DFT results

3C-SiC by rVV10 -> total energy with respect to the P3m1 structure -785.5 meV per atom
Zn2SSe (P-4m2) by PET-OMat-S (machine-learned potential) -> total energy with respect to the P3m1 structure -4.63 meV per atom
wurtzite Si$_{0.5}$Ge$_{0.5}$ (P6$_{3}$mc) by WC (remark: doubtful: it includes the strain energy of another functional's geometry) -> total energy with respect to the P3m1 structure 11.53 meV per atom
zinc-blende ZnS (F$\bar{4}$3m) by Stillinger-Weber (force field) -> total energy with respect to the P3m1 structure 0.00 meV per atom
CuAu-ordered In$_{0.5}$Ga$_{0.5}$Sb by MS2 -> total energy with respect to the P3m1 structure -13.79 meV per atom